Simulation summary

1. monoclinic Hf0.5Zr0.5O2, space group P21/c, doped with holmium (18.8% of cation sites) and containing 4.69% compensating oxygen vacancies, stress-free, one quasi-random Hf13Zr13Ho6O61 cell: HSE average clamped static dielectric constant 17.4, lowest eigenvalue of the clamped static dielectric tensor 15.5, intermediate principal static dielectric constant at constant strain 17.9, highest principal component of the static clamped-strain permittivity 18.8
2. monoclinic (P21/c) HfO2 with Al on 12.5% of the cation sites and Mo on 6.25% of the cation sites, stress-free, one quasi-random Hf26Al4Mo2O64 cell: LDA average clamped static dielectric constant 21.5, lowest eigenvalue of the clamped static dielectric tensor 15.2, intermediate principal static dielectric constant at constant strain 19.5, highest principal component of the static clamped-strain permittivity 29.7
3. polar orthorhombic (Pca21) Hf0.25Zr0.75O2 with Y on 6.25% of the cation sites and compensating vacancies on 1.56% of the O sites, stress-free, one quasi-random Zr23Hf7Y2O63 cell: r²SCAN average clamped static dielectric constant 24.8, static dielectric constant for E ∥ a (long axis), clamped cell 21.2, static relative permittivity εr along the b axis at constant strain 26.2, static dielectric constant along the polar c axis at fixed strain 27.1
4. monoclinic (P21/c) Hf0.5Zr0.5O2 with Ta on 12.5% of the cation sites and N on 6.25% of the anion sites, stress-free, one quasi-random Hf14Zr14Ta4O60N4 cell: GGA-PBEsol average clamped static dielectric constant 20.7, lowest eigenvalue of the clamped static dielectric tensor 17.0, intermediate principal static dielectric constant at constant strain 22.2, highest principal component of the static clamped-strain permittivity 22.9
5. ZrO2:Tb (Pca2₁, 18.8% cation-site substitution, 4.69% of O sites vacant for charge balance), stress-free, one quasi-random Zr26Tb6O61 cell: HSE (remark: the polar phase is strongly distorted; a more distorted form of the stress-free polar phase is lower) average clamped static dielectric constant 27.3, static dielectric constant for E ∥ a (long axis), clamped cell 23.1, static relative permittivity εr along the b axis at constant strain 26.3, static dielectric constant along the polar c axis at fixed strain 32.4
6. monoclinic Hf0.5Zr0.5O2 (P21/c) alloyed with Sn at 6.25% of the metal sites, clamped to the polar phase's (111) plane at -2% biaxial strain, in its own lowest orientation, one quasi-random Hf15Zr15Sn2O64 cell: r²SCAN+rVV10 (remark: not checked against measurements; the monoclinic phase is strongly distorted) average clamped static dielectric constant 21.0, low-frequency clamped dielectric constant normal to the film, long axis at about 55° and twofold axis at about 55° to the normal, normal within its acute angle 20.0, orientationally averaged ε∞ 4.69, lowest eigenvalue of the clamped static dielectric tensor 15.3, intermediate principal static dielectric constant at constant strain 20.6, highest principal component of the static clamped-strain permittivity 27.0
7. rutile TiO2 with 1 Y for Ti and 1 interstitial Li in 16 formula units, lowest arrangement found, stress-free, space group P1, the ideal rutile cell's axes a ≤ b, single domain at 0 K and fixed strain: GGA-PBEsol (remark: the same calculation in r2SCAN+rVV10 missed its lab check; the rutile cell can't hold a distortion that may lower it; undoped rutile TiO2 comes out much too soft) average static dielectric constant 168, static k-value in the a direction 117, total (electronic + ionic) dielectric constant along b 115, static permittivity εc 271
8. P21/c ZrO2 with N and H substituting for 1.56% and 1.56% of the anions respectively, stress-free, Zr32O62NH cell: LDA average clamped static dielectric constant 19.3, lowest eigenvalue of the clamped static dielectric tensor 16.1, intermediate principal static dielectric constant at constant strain 20.2, highest principal component of the static clamped-strain permittivity 21.7
9. perovskite BaZrO3 supercell of 8 formula units with 1 Zr replaced by Zn and another 2 by Ta, lowest arrangement found, stress-free, space group P4/mmm, pseudocubic axes a ≤ b ≤ c, single domain at 0 K and fixed strain: r²SCAN+rVV10 with PBEsol's Born charges and ε∞ (remark: this method missed its lab check; its symmetry isn't settled) average static dielectric constant 53.3, static k-value in the a direction 48.9, total (electronic + ionic) dielectric constant along b 55.6, static permittivity εc 55.6
10. Si/Ce co-substituted Pca2₁ HfO2 (Si on 3.12% of cation sites, Ce on 3.12% of cation sites), stress-free, one quasi-random Hf30SiCeO64 cell: HSE average clamped static dielectric constant 24.0, static dielectric constant for E ∥ a (long axis), clamped cell 20.1, static relative permittivity εr along the b axis at constant strain 28.1, static dielectric constant along the polar c axis at fixed strain 23.7
11. SrHfO3 in the perovskite structure with 1 H_i and 1 Hf-site In per 8 f.u., lowest arrangement found, stress-free, space group P1, pseudocubic axes a ≤ b ≤ c, single domain at 0 K and fixed strain: r²SCAN+rVV10 with PBEsol's Born charges and ε∞ (remark: this method missed its lab check) average static dielectric constant 25.3, static k-value in the a direction 23.1, total (electronic + ionic) dielectric constant along b 24.2, static permittivity εc 28.5
12. m-phase HfO2 (P21/c) containing strontium at 6.25% and niobium at 12.5% of all cations, stress-free, one quasi-random Hf26Nb4Sr2O64 cell: r²SCAN average clamped static dielectric constant 19.9, lowest eigenvalue of the clamped static dielectric tensor 15.8, intermediate principal static dielectric constant at constant strain 21.3, highest principal component of the static clamped-strain permittivity 22.7
13. tetragonal phase of ZrO2 (space group P42/nmc) with Al substituting 12.5% of cation sites, charge-compensating vacancies on 3.12% of O sites, and the dopants grouped together on neighbouring sites, stress-free, Zr28Al4O62 cell: GGA-PBEsol (remark: the same calculation in r2SCAN+rVV10 missed its lab check; the tetragonal cell is distorted, and is tetragonal only on average) average clamped static dielectric constant 30.8, lowest eigenvalue of the clamped static dielectric tensor 21.6, intermediate principal static dielectric constant at constant strain 31.7, highest principal component of the static clamped-strain permittivity 39.0
14. monoclinic (P21/c) HfO2 with Sc on 12.5% of the cation sites and Mo on 6.25% of the cation sites, stress-free, one quasi-random Hf26Sc4Mo2O64 cell: HSE average clamped static dielectric constant 18.8, lowest eigenvalue of the clamped static dielectric tensor 15.1, intermediate principal static dielectric constant at constant strain 19.4, highest principal component of the static clamped-strain permittivity 22.0
15. Er-doped anatase TiO2 with 1 Er on the Ti sublattice and 1 H at interstitial sites per 16 f.u., lowest arrangement found, stress-free, space group Pm, the ideal anatase cell's axes a ≤ b, single domain at 0 K and fixed strain: r²SCAN+rVV10 with PBEsol's Born charges and ε∞ (remark: this method missed its lab check) average static dielectric constant 45.4, static k-value in the a direction 54.4, total (electronic + ionic) dielectric constant along b 55.2, static permittivity εc 26.7
16. ZrO2:Y (Pca2₁, 12.5% cation-site substitution, 3.12% of O sites vacant for charge balance), (001) film at 0% biaxial strain, one quasi-random Zr28Y4O62 cell: r²SCAN+rVV10 (remark: not checked against measurements; a more distorted form of the stress-free polar phase is lower) average clamped static dielectric constant 25.7, εzz^S (static, z along the film normal) 31.2, orientationally averaged ε∞ 4.85, static dielectric constant for E ∥ a (long axis), clamped cell 20.6, static relative permittivity εr along the b axis at constant strain 25.2, static dielectric constant along the polar c axis at fixed strain 31.2
17. Hf0.25Zr0.75O2:Mg (Pca2₁, 6.25% cation-site substitution, 3.12% of O sites vacant for charge balance), stress-free, one quasi-random Zr23Hf7Mg2O62 cell: GGA-PBEsol average clamped static dielectric constant 25.6, static dielectric constant for E ∥ a (long axis), clamped cell 21.5, static relative permittivity εr along the b axis at constant strain 26.6, static dielectric constant along the polar c axis at fixed strain 28.6
18. m-phase HfO2 (P21/c) containing aluminum at 3.12% and phosphorus at 3.12% of all cations, stress-free, one quasi-random Hf30AlPO64 cell: r²SCAN average clamped static dielectric constant 18.0, lowest eigenvalue of the clamped static dielectric tensor 15.4, intermediate principal static dielectric constant at constant strain 18.8, highest principal component of the static clamped-strain permittivity 20.0
19. perovskite-phase NaTaO3, (111) film at +2% biaxial strain, space group P21/c, pseudocubic axes a ≤ b ≤ c, single domain at 0 K and fixed strain: LDA (remark: the same calculation in r2SCAN+rVV10 missed its lab check; the soft mode is very sensitive to the pseudopotentials) average static dielectric constant 185, out-of-plane static dielectric constant 144, static k-value in the a direction 160, total (electronic + ionic) dielectric constant along b 160, static permittivity εc 234
20. monoclinic Hf0.5Zr0.5O2, space group P21/c, doped with barium (6.25% of cation sites) and containing 3.12% compensating oxygen vacancies, clamped to the polar phase's (111) plane at 0% biaxial strain, in its own lowest orientation, one quasi-random Hf15Zr15Ba2O62 cell: GGA-PBEsol (remark: not checked against measurements) average clamped static dielectric constant 23.2, low-frequency clamped dielectric constant normal to the film, long axis at about 55° and twofold axis at about 55° to the normal, normal within its acute angle 21.2, orientationally averaged ε∞ 5.05, lowest eigenvalue of the clamped static dielectric tensor 18.0, intermediate principal static dielectric constant at constant strain 23.0, highest principal component of the static clamped-strain permittivity 28.6
21. Hf0.5Zr0.5O2 in the monoclinic P21/c phase, anion-doped with S on 1.56% of anion sites, stress-free, one quasi-random Hf16Zr16O63S cell: r²SCAN+rVV10 average clamped static dielectric constant 19.2, lowest eigenvalue of the clamped static dielectric tensor 15.8, intermediate principal static dielectric constant at constant strain 20.0, highest principal component of the static clamped-strain permittivity 21.9
22. HfO2 in the tetragonal P42/nmc phase with 3.12% barium and 6.25% tantalum substitution on the cation sublattice, stress-free, one quasi-random Hf29Ta2BaO64 cell: r²SCAN (remark: the same calculation in r2SCAN+rVV10 missed its lab check; the tetragonal cell is distorted, and is tetragonal only on average) average clamped static dielectric constant 30.3, lowest eigenvalue of the clamped static dielectric tensor 23.2, intermediate principal static dielectric constant at constant strain 32.3, highest principal component of the static clamped-strain permittivity 35.4
23. SrZrO3–BaZrO3 perovskite superlattice with (110) orientation, 1 and 1 cation planes in turn, stress-free, space group P42/nmc, pseudocubic axes a ≤ b, single domain at 0 K and fixed strain: r²SCAN+rVV10 with PBEsol's Born charges and ε∞ (remark: not checked against measurements; functionals disagree on whether it's polar) average static dielectric constant 70.2, static dielectric constant perpendicular to the layers 41.7, static k-value in the a direction 41.7, total (electronic + ionic) dielectric constant along b 41.7, static permittivity εc 127
24. perovskite BaTiO3 with 1 Ga for Ti and 1 interstitial H in 8 formula units, lowest arrangement found, stress-free, space group P1, pseudocubic axes a ≤ b ≤ c, single domain at 0 K and fixed strain: r²SCAN+rVV10 with PBEsol's Born charges and ε∞ (remark: this method missed its lab check; the cell is polar, so this may be a frozen ferroelectric's response) average static dielectric constant 83.1, static k-value in the a direction 176, total (electronic + ionic) dielectric constant along b 41.1, static permittivity εc 32.5
25. polar orthorhombic (Pca21) ZrO2 with Y on 3.12% of the cation sites and Cl on 1.56% of the anion sites, stress-free, one quasi-random Zr31YO63Cl cell: r²SCAN+rVV10 average clamped static dielectric constant 25.1, static dielectric constant for E ∥ a (long axis), clamped cell 21.6, static relative permittivity εr along the b axis at constant strain 26.9, static dielectric constant along the polar c axis at fixed strain 26.9
26. t-phase ZrO2 (P42/nmc) with 12.5% Ga (cation-site basis) and 3.12% compensating O vacancies (O-site basis), clamped to the polar phase's (111) plane at 0% biaxial strain, in its own lowest orientation, one quasi-random Zr28Ga4O62 cell: r²SCAN+rVV10 (remark: this method missed its lab check; the tetragonal cell is distorted, and is tetragonal only on average) average clamped static dielectric constant 29.9, static ε^S33 in the film frame, fourfold axis at ~55° to the film normal 26.1, lowest eigenvalue of the clamped static dielectric tensor 24.0, intermediate principal static dielectric constant at constant strain 32.5, highest principal component of the static clamped-strain permittivity 33.0
27. periodically repeated stack of (001)-oriented TiO2 and HfO2 layers on a common anatase lattice, 2 and 1 cation planes in turn, stress-free, space group C2/c, the ideal anatase cell's axes a ≤ b, single domain at 0 K and fixed strain: r²SCAN+rVV10 with PBEsol's Born charges and ε∞ (remark: this method missed its lab check) average static dielectric constant 37.7, static dielectric constant perpendicular to the layers 20.3, static k-value in the a direction 46.3, total (electronic + ionic) dielectric constant along b 46.3, static permittivity εc 20.4
28. rutile TiO2 codoped with 3 Ta_Ti and 1 Li_Ti per 16 f.u., lowest arrangement found, stress-free, space group Cm, the ideal rutile cell's axes a ≤ b, single domain at 0 K and fixed strain: r²SCAN+rVV10 with PBEsol's Born charges and ε∞ (remark: this method missed its lab check; the rutile cell can't hold a distortion that may lower it; functionals disagree on how polar it is; the cell is polar, so this may be a frozen ferroelectric's response; undoped rutile TiO2 comes out much too soft) average static dielectric constant 214, static k-value in the a direction 174, total (electronic + ionic) dielectric constant along b 174, static permittivity εc 294
29. HfO2:Tb (Pca2₁, 6.25% cation-site substitution, 1.56% of O sites vacant for charge balance), stress-free, one quasi-random Hf30Tb2O63 cell: HSE average clamped static dielectric constant 21.1, static dielectric constant for E ∥ a (long axis), clamped cell 18.5, static relative permittivity εr along the b axis at constant strain 22.3, static dielectric constant along the polar c axis at fixed strain 22.4
30. HfO2 in the tetragonal P42/nmc phase with 6.25% scandium and 3.12% molybdenum substitution on the cation sublattice, stress-free, one quasi-random Hf29Sc2MoO64 cell: r²SCAN+rVV10 (remark: this method missed its lab check) average clamped static dielectric constant 57.6, lowest eigenvalue of the clamped static dielectric tensor 18.4, intermediate principal static dielectric constant at constant strain 75.9, highest principal component of the static clamped-strain permittivity 78.7
31. vacancy-compensated C-doped tetragonal ZrO2 (P42/nmc), with C on 1.56% of anion sites and vacancies on 1.56% of O sites, stress-free, Zr32CO62 cell: r²SCAN+rVV10 (remark: this method missed its lab check) average clamped static dielectric constant 45.0, lowest eigenvalue of the clamped static dielectric tensor 19.4, intermediate principal static dielectric constant at constant strain 57.7, highest principal component of the static clamped-strain permittivity 57.8
32. Nd/Al co-doped BaTiO3 perovskite (2 Nd replacing Ba and 2 Al replacing Ti per 8 f.u.), one quasi-random cell, stress-free, space group Cm, pseudocubic axes a ≤ b ≤ c, single domain at 0 K and fixed strain: GGA-PBEsol (remark: the same calculation in r2SCAN+rVV10 missed its lab check; the cell is polar, so this may be a frozen ferroelectric's response) average static dielectric constant 148, static k-value in the a direction 310, total (electronic + ionic) dielectric constant along b 66.5, static permittivity εc 66.5